According to r²SCAN, monoclinic KGaH$_{3}$BP$_{2}$O$_{10}$ in C2/c has a field gradient Vzz (K) of 1.03 ×10²¹ V/m², a field gradient's asymmetry (K) of 0.05, a quadrupole coupling size (K) of 1.50 MHz, a highest NQR line (K) of 0.748 MHz, a field gradient Vzz (Ga) of 3.08 ×10²¹ V/m² and a field gradient's asymmetry (Ga) of 0.39. At the r2SCAN+rVV10 level, tetragonal SrCuBi$_{2}$ in P4/nmm shows an interband ε2 (3 eV) of 13 and an interband ε2 (5 eV) of 6.7. According to r²SCAN, tetragonal YZr$_{2}$Co$_{2}$ in I4/mmm has a mean Bader basin volume (Y) of 17.1 Å³, a mean Bader basin volume (Zr) of 17.0 Å³ and a mean Bader basin volume (Co) of 23.3 Å³. According to r2SCAN+rVV10, monoclinic KPbAcO$_{3}$ in P2$_{1}$/m has an electron density of states mass of 0.44 m_e, an effective density of conduction states at 300 K of 7.3e+18 per cm³, a distance to the next conduction band of 0.90 eV, a hole mass of 2.7 m_e, a hole density of states mass of 4.9 m_e and an effective density of valence states at 300 K of 2.7e+20 per cm³.